DFT results

HSE06 predicts that ordered Pd₃Te₀.₂₅Se₀.₂₅S₀.₅ (Imm2, no. 44) (remark: doubtful: the cell and its end members may not have kept one structure) has an energy of mixing ΔE$_{mix}$ (reference states: Pd$_6$SeS and Pd$_6$TeS, both in space group Amm2) of -0.869 meV per atom.